Relaxed structures from a DFT study of these cases:
- bulk polar (Pca21) HfO2; stress-free
- bulk rock-salt TiN; stress-free
- a shorted capacitor of polar (Pca21) HfO2 (001) between Ti-ended TiN(111) electrodes; 8 cation planes thick, rock-salt TiN strained to fit the film, abrupt single-domain model

They can include metastable forms, forms that only their symmetry keeps from distorting, and reference structures, such as a clean host or a free molecule. Many lattices were held, and may come from another functional. Learned potentials proposed many of the starting structures, and made any amorphous part.

A periodic stack of film and electrode (48 Hf, 30 N, 90 O and 40 Ti atoms), relaxed in r2SCAN+rVV10 with its third lattice vector free:
208
Lattice="5.2214 0 0 0 15.0354 0 0.1183 7.1437 29.7756" pbc="T T T"
Hf 5.216 5.1 0.029
O 3.464 1.084 0.684
O 3.484 11.074 0.706
O 0.864 11.7 0.69
O 0.834 1.723 0.818
O 3.492 6.141 0.751
O 0.888 6.691 0.799
O 4.093 13.716 1.046
O 1.469 14.145 1.03
O 4.104 3.732 1.109
O 1.486 9.116 1.111
O 1.518 4.07 1.188
O 4.11 8.727 1.21
Hf 2.856 5.1 2.438
Hf 2.868 10.098 2.441
Hf 0.232 12.757 2.371
Hf 2.83 15.124 2.379
Hf 0.237 2.753 2.468
Hf 0.247 7.755 2.471
O 4.552 1.083 3.184
O 1.964 1.728 3.225
O 4.602 6.084 3.214
O 1.999 6.768 3.222
O 4.585 11.112 3.192
O 1.972 11.775 3.159
O 3.871 13.76 3.637
O 1.256 14.124 3.632
O 3.882 3.736 3.695
O 1.282 4.115 3.719
O 3.9 8.747 3.724
O 1.289 9.133 3.69
Hf 2.512 12.779 4.917
Hf 5.119 15.114 4.921
Hf 2.511 2.749 4.965
Hf 5.128 5.088 4.977
Hf 2.521 7.767 4.978
Hf 5.126 10.107 4.962
O 0.766 1.756 5.696
O 3.388 6.086 5.717
O 0.772 6.776 5.705
O 3.38 11.101 5.683
O 0.78 11.79 5.682
O 3.392 16.108 5.698
O 4.077 3.724 6.234
O 1.467 4.114 6.241
O 4.08 8.747 6.237
O 1.465 9.134 6.226
O 4.081 13.75 6.194
O 1.473 14.144 6.193
Hf 0.243 2.748 7.482
Hf 2.854 5.084 7.489
Hf 0.24 7.767 7.484
Hf 2.853 10.109 7.474
Hf 0.245 12.786 7.456
Hf 2.854 15.111 7.461
O 4.594 6.081 8.226
O 1.985 6.774 8.214
O 4.599 11.1 8.198
O 1.98 11.792 8.207
O 4.592 16.102 8.213
O 1.987 16.795 8.211
O 3.9 8.746 8.747
O 1.291 9.13 8.744
O 3.902 13.75 8.737
O 1.289 14.145 8.736
O 3.902 3.723 8.759
O 1.291 4.112 8.761
Hf 2.512 2.752 10.005
Hf 5.125 5.08 10.006
Hf 2.52 7.767 9.994
Hf 5.129 10.108 9.988
Hf 2.512 12.789 9.989
Hf 5.123 15.111 9.995
O 0.776 6.766 10.732
O 3.382 11.104 10.719
O 0.78 11.786 10.743
O 3.383 16.104 10.735
O 0.769 16.795 10.735
O 3.391 6.088 10.755
O 4.077 3.725 11.281
O 1.466 4.112 11.285
O 4.082 8.749 11.254
O 1.469 9.124 11.253
O 4.075 13.753 11.274
O 1.468 14.144 11.269
Hf 2.864 5.074 12.529
Hf 0.242 7.765 12.505
Hf 2.853 10.109 12.501
Hf 0.254 12.796 12.521
Hf 2.861 15.121 12.529
Hf 0.251 17.782 12.534
O 4.564 6.107 13.32
O 1.962 6.755 13.272
O 4.58 11.11 13.253
O 1.955 11.768 13.312
O 4.593 16.099 13.28
O 1.988 16.808 13.273
O 3.937 3.697 13.801
O 1.314 4.147 13.819
O 3.928 8.723 13.757
O 1.321 9.148 13.754
O 3.923 13.721 13.815
O 1.32 14.175 13.797
Hf 2.472 7.785 15.026
Hf 5.085 10.084 15.018
Hf 5.052 5.053 15.09
Hf 2.434 12.824 15.087
Hf 5.048 15.053 15.088
Hf 2.448 17.852 15.085
O 3.742 11.437 15.935
O 3.744 16.447 15.942
O 1.132 16.462 15.919
O 1.135 6.431 15.971
O 3.75 6.446 16.041
O 1.135 11.428 16.028
O 1.179 8.906 16.208
O 3.791 8.965 16.213
O 3.745 3.962 16.292
O 1.125 13.911 16.294
O 3.727 13.96 16.334
O 1.124 18.945 16.327
Hf 2.416 5.292 17.337
Hf 5.086 7.676 17.328
Hf 2.483 10.211 17.328
Hf 5.008 12.558 17.327
Hf 2.384 15.37 17.342
Hf 5.024 17.548 17.353
Ti 3.468 8.243 19.799
Ti 0.855 9.765 19.792
Ti 3.501 11.292 19.825
Ti 0.838 15.799 19.78
Ti 3.445 17.281 19.789
Ti 3.517 5.244 19.933
Ti 0.9 6.723 19.852
Ti 0.91 12.789 19.915
Ti 3.5 14.286 19.882
Ti 0.881 18.797 19.89
N 1.726 8.262 20.932
N 4.335 9.752 20.919
N 1.774 5.246 21.022
N 4.372 6.771 20.979
N 1.755 11.245 20.953
N 4.386 12.777 20.993
N 1.765 14.314 20.978
N 4.33 15.797 20.956
N 1.715 17.288 20.959
N 4.367 18.761 20.997
Ti 2.615 9.761 22.14
Ti 5.227 11.261 22.142
Ti 2.621 6.759 22.178
Ti 5.222 8.253 22.152
Ti 2.633 12.77 22.164
Ti 5.237 14.287 22.172
Ti 2.597 15.796 22.161
Ti 5.212 17.285 22.173
Ti 2.621 18.789 22.199
Ti 5.251 20.294 22.201
N 0.879 6.756 23.418
N 3.48 8.251 23.404
N 0.866 9.75 23.393
N 3.483 11.251 23.391
N 0.885 12.775 23.384
N 3.498 14.292 23.399
N 0.879 15.804 23.411
N 3.484 17.286 23.434
N 0.882 18.783 23.437
N 3.498 20.287 23.429
Ti 1.76 8.249 24.648
Ti 4.361 9.754 24.624
Ti 1.715 11.258 24.621
Ti 4.358 12.751 24.617
Ti 1.746 14.295 24.637
Ti 4.384 15.791 24.648
Ti 4.36 6.766 24.674
Ti 1.753 17.286 24.69
Ti 4.368 18.783 24.693
Ti 1.749 20.292 24.69
N 5.21 8.256 25.842
N 5.209 11.266 25.796
N 2.647 12.773 25.78
N 5.259 14.272 25.8
N 2.645 6.739 25.869
N 2.575 9.752 25.852
N 2.614 15.79 25.872
N 5.226 17.292 25.874
N 2.605 18.781 25.886
N 5.262 20.3 25.908
Ti 3.491 11.255 26.903
Ti 0.912 12.777 26.867
Ti 3.54 14.279 26.894
Ti 0.928 6.805 26.975
Ti 3.433 8.238 27.002
Ti 0.745 9.766 26.976
Ti 0.823 15.778 27.03
Ti 3.509 17.286 27.035
Ti 0.889 18.789 27.024
Ti 3.524 20.263 26.964
O 4.432 12.743 28.076
O 1.823 14.171 28.083
O 1.716 8.384 28.255
O 4.186 9.841 28.263
O 1.575 11.257 28.338
O 4.209 15.701 28.371
Hf 5.283 7.262 29.702
Hf 2.575 9.794 29.652
Hf 5.261 17.247 29.696
Hf 2.668 19.818 29.704
Hf 2.696 14.92 29.753

A periodic stack of film and electrode (48 Hf, 30 N, 90 O and 40 Ti atoms), relaxed in r2SCAN+rVV10 with its third lattice vector free:
208
Lattice="5.2214 0 0 0 15.0354 0 0.2826 3.0993 29.9196" pbc="T T T"
Hf 2.575 7.548 0
Hf 2.515 12.545 0.018
Hf 5.13 14.972 0.016
O 3.505 5.922 0.715
O 0.893 6.573 0.71
O 3.511 0.939 0.79
O 0.905 1.51 0.762
O 3.518 10.985 0.778
O 0.902 11.549 0.796
O 4.084 3.518 1.107
O 1.47 3.95 1.114
O 4.08 8.544 1.111
O 1.472 8.975 1.108
O 4.066 13.554 1.125
O 1.456 13.971 1.128
Hf 0.231 2.559 2.45
Hf 2.857 4.911 2.436
Hf 0.244 7.582 2.434
Hf 2.838 9.935 2.453
Hf 0.226 12.589 2.468
Hf 2.838 14.941 2.465
O 4.586 0.896 3.21
O 1.972 1.578 3.209
O 4.596 5.903 3.175
O 1.985 6.589 3.171
O 4.583 10.916 3.208
O 1.974 11.601 3.212
O 3.887 3.548 3.687
O 1.277 3.935 3.686
O 3.887 8.557 3.679
O 1.274 8.943 3.683
O 3.88 13.574 3.696
O 1.269 13.959 3.697
Hf 2.505 2.579 4.981
Hf 5.119 4.907 4.971
Hf 2.51 7.582 4.966
Hf 5.117 9.918 4.976
Hf 2.506 12.597 4.985
Hf 5.118 14.94 4.987
O 3.367 0.884 5.687
O 0.762 1.598 5.698
O 3.373 5.887 5.679
O 0.76 6.602 5.672
O 3.369 10.898 5.683
O 0.756 11.616 5.684
O 4.067 3.54 6.235
O 1.454 3.952 6.236
O 4.066 8.543 6.22
O 1.457 8.95 6.219
O 4.065 13.566 6.228
O 1.455 13.972 6.228
Hf 0.246 2.585 7.507
Hf 2.858 4.905 7.501
Hf 0.239 7.579 7.489
Hf 2.848 9.914 7.486
Hf 0.236 12.601 7.49
Hf 2.846 14.942 7.496
O 4.607 0.878 8.181
O 1.992 1.608 8.208
O 4.602 5.882 8.203
O 1.997 6.61 8.179
O 4.601 10.893 8.179
O 1.994 11.624 8.173
O 3.904 8.544 8.742
O 1.293 8.954 8.744
O 3.905 13.567 8.744
O 1.293 13.973 8.741
O 3.909 3.538 8.775
O 1.3 3.955 8.779
Hf 2.501 2.596 10.042
Hf 5.11 4.897 10.041
Hf 2.505 7.584 10.005
Hf 5.111 9.912 9.996
Hf 2.507 12.6 9.991
Hf 5.12 14.94 10
O 0.748 1.608 10.724
O 3.357 5.885 10.733
O 0.743 6.623 10.676
O 3.354 10.889 10.68
O 0.74 11.63 10.66
O 3.357 15.902 10.673
O 1.443 13.968 11.246
O 4.055 3.531 11.313
O 1.446 3.962 11.32
O 4.047 8.549 11.257
O 1.443 8.959 11.268
O 4.058 13.565 11.255
Hf 0.226 7.584 12.499
Hf 2.851 9.92 12.513
Hf 0.234 12.578 12.487
Hf 2.839 14.931 12.486
Hf 0.263 2.576 12.569
Hf 2.87 4.923 12.584
O 2.001 11.64 13.143
O 2.046 1.624 13.189
O 4.659 5.855 13.2
O 1.973 6.644 13.214
O 4.619 10.866 13.159
O 4.595 15.881 13.205
O 3.966 3.504 13.84
O 3.901 8.528 13.785
O 1.267 8.967 13.803
O 3.883 13.54 13.777
O 1.292 13.959 13.761
O 1.348 3.975 13.861
Hf 2.44 7.689 15.035
Hf 2.466 12.559 15.019
Hf 5.073 14.825 14.993
Hf 2.504 2.592 15.08
Hf 5.086 4.886 15.102
Hf 5.051 9.914 15.058
O 3.374 5.942 15.478
O 0.848 16.512 15.526
O 3.284 10.831 15.585
O 0.709 11.633 15.648
O 3.623 16.113 15.985
O 0.985 6.389 16.052
O 3.938 8.517 16.332
O 3.936 13.577 16.338
O 1.36 13.976 16.304
O 3.887 3.662 16.372
O 1.265 3.769 16.4
O 1.278 8.942 16.388
Hf 5.16 2.241 17.258
Hf 2.496 5.208 17.285
Hf 0.217 12.612 17.531
Hf 2.818 9.822 17.64
Hf 2.726 14.841 17.633
Hf 5.298 7.619 17.67
O 4.229 5.963 17.946
O 4.101 11.285 18.109
O 1.583 16.42 18.099
O 1.511 11.282 18.442
O 4.171 16.114 18.611
O 2.934 3.985 18.893
Ti 4.032 5.682 19.933
Ti 3.97 2.637 20.095
Ti 1.404 4.113 20.131
Ti 1.361 10.143 20.127
Ti 3.948 11.666 20.054
Ti 1.413 13.149 20.109
Ti 1.332 16.119 20.068
Ti 1.399 7.169 20.174
Ti 3.967 8.641 20.176
Ti 4.013 14.652 20.16
N 2.22 2.599 21.21
N 4.824 4.14 21.203
N 2.265 5.621 21.22
N 4.839 10.155 21.214
N 2.257 11.626 21.245
N 4.874 7.125 21.273
N 2.238 8.663 21.282
N 4.866 13.132 21.254
N 2.255 14.662 21.266
N 4.873 16.174 21.26
Ti 0.517 2.607 22.442
Ti 3.109 4.138 22.413
Ti 0.478 5.643 22.426
Ti 3.133 7.115 22.428
Ti 0.501 11.647 22.426
Ti 3.111 13.149 22.432
Ti 0.508 14.646 22.434
Ti 3.105 16.175 22.436
Ti 0.501 8.638 22.463
Ti 3.117 10.147 22.455
N 3.979 2.623 23.675
N 1.375 4.124 23.672
N 3.987 5.627 23.667
N 1.375 7.128 23.674
N 3.975 8.633 23.694
N 1.36 10.144 23.693
N 3.983 11.65 23.682
N 1.38 13.144 23.678
N 3.99 14.65 23.678
N 1.373 16.154 23.681
Ti 2.249 2.626 24.924
Ti 4.853 4.125 24.904
Ti 2.244 5.618 24.913
Ti 4.847 7.129 24.923
Ti 2.242 8.632 24.927
Ti 4.858 10.143 24.929
Ti 2.241 11.642 24.922
Ti 4.851 13.139 24.928
Ti 2.244 14.652 24.918
Ti 4.868 16.149 24.924
N 3.116 4.128 26.119
N 0.524 5.625 26.129
N 3.114 7.127 26.127
N 0.473 8.631 26.11
N 3.085 10.139 26.109
N 0.506 11.638 26.13
N 3.135 13.144 26.136
N 0.51 14.647 26.131
N 3.109 16.146 26.112
N 0.494 17.663 26.108
Ti 1.376 4.119 27.232
Ti 3.997 5.629 27.215
Ti 1.375 7.14 27.229
Ti 3.983 11.62 27.242
Ti 1.39 13.134 27.218
Ti 3.994 14.648 27.231
Ti 3.976 17.658 27.24
Ti 3.95 8.647 27.253
Ti 1.336 10.122 27.258
Ti 1.368 16.161 27.253
Hf 2.82 5.604 29.915
Hf 5.468 8.047 29.915
Hf 5.424 13.092 29.915
